formula	symmetry	functional	ε_∞ (isotropic average)	orientationally averaged refractive index in the long-wavelength limit
Rb₂KNa₃F₆	C2	r²SCAN	1.921	1.386